DFT results

## gallium nitride (GaN) (space group P6₃mc, #186), ordered alloy formed by replacing 1 out of every 6 Ga atoms with Sc, hexagonal wurtzite, P31m-symmetric Ga₅ScN₆ cell with no net charge, shear deformation in the (101̄0)[1̄21̄0] system, otherwise stress-free
r2SCAN results
length of the most stretched Ga–N bond at 17.5% shear strain: 2.038 Å
length of the most stretched Ga–N bond at 21% shear strain: 2.050 Å
length of the most stretched Ga–N bond at 24.5% shear strain: 2.060 Å
length of the most stretched Ga–N bond at 26.3% shear strain: 2.064 Å
length of the most stretched Ga–N bond at 28% shear strain: 2.067 Å
length of the most stretched Ga–N bond at 29.8% shear strain: 2.071 Å